Calculated properties

Q: What does DD-r²SCANH with spin-orbit coupling give for rhombohedral LuScS3 (R3c)?
A: The difference between the lowest direct and fundamental band gaps (E_dir − Eg) in DD-r2SCANH is 0.18 eV.

Task: estimate the DD-r²SCANH with spin-orbit coupling result for orthorhombic Li2MoO4 (Pmn21).
Answer: difference between the lowest direct and fundamental band gaps (E_dir − Eg) in DD-r2SCANH 0.02 eV

Task: estimate the DD-r²SCANH with spin-orbit coupling result for chalcopyrite-type CuPN2.
Answer: difference between the lowest direct and fundamental band gaps (E_dir − Eg) in DD-r2SCANH 0.28 eV

Q: What does DD-r²SCANH with spin-orbit coupling give for triclinic SrCaTe2O6 (P-1)?
A: The difference between the lowest direct and fundamental band gaps (E_dir − Eg) in DD-r2SCANH is 0.00 eV.

Q: What does DD-r²SCANH with spin-orbit coupling give for rhombohedral PbSnO3 (R3c)?
A: The difference between the lowest direct and fundamental band gaps (E_dir − Eg) in DD-r2SCANH is 0.81 eV.

Task: estimate the DD-r²SCANH with spin-orbit coupling result for cubic Cs3BiO3 (P213).
Answer: difference between the lowest direct and fundamental band gaps (E_dir − Eg) in DD-r2SCANH 0.00 eV

Task: estimate the DD-r²SCANH with spin-orbit coupling result for monoclinic PbTa2V2O11 (Cm).
Answer: difference between the lowest direct and fundamental band gaps (E_dir − Eg) in DD-r2SCANH 0.05 eV

Q: What does DD-r²SCANH with spin-orbit coupling give for rhombohedral RbTa(BO3)2 (R-3)?
A: The difference between the lowest direct and fundamental band gaps (E_dir − Eg) in DD-r2SCANH is 0.02 eV.

Q: What does DD-r²SCANH with spin-orbit coupling give for Rb2AuAs (Cmcm)?
A: The difference between the lowest direct and fundamental band gaps (E_dir − Eg) in DD-r2SCANH is 0.00 eV.

Task: estimate the DD-r²SCANH with spin-orbit coupling result for Na2Te (Fm-3m).
Answer: difference between the lowest direct and fundamental band gaps (E_dir − Eg) in DD-r2SCANH 0.00 eV

Q: What does DD-r²SCANH with spin-orbit coupling give for TlSr(CO3)F (P-6m2)?
A: The difference between the lowest direct and fundamental band gaps (E_dir − Eg) in DD-r2SCANH is 0.76 eV.

Task: estimate the DD-r²SCANH with spin-orbit coupling result for B1 CsCl.
Answer: difference between the lowest direct and fundamental band gaps (E_dir − Eg) in DD-r2SCANH 0.08 eV

Q: What does DD-r²SCANH with spin-orbit coupling give for orthorhombic Tl2GeI4 (P21212)?
A: The difference between the lowest direct and fundamental band gaps (E_dir − Eg) in DD-r2SCANH is 0.04 eV.

Task: estimate the DD-r²SCANH with spin-orbit coupling result for cubic As4O6.
Answer: difference between the lowest direct and fundamental band gaps (E_dir − Eg) in DD-r2SCANH 0.06 eV

Task: estimate the DD-r²SCANH result for orthorhombic Ca2Si (Pnma).
Answer: difference between the lowest direct and fundamental band gaps (E_dir − Eg) in DD-r2SCANH 0.00 eV

Q: What does DD-r²SCANH with spin-orbit coupling give for trigonal YSnSbO6 (P312)?
A: The difference between the lowest direct and fundamental band gaps (E_dir − Eg) in DD-r2SCANH is 0.17 eV.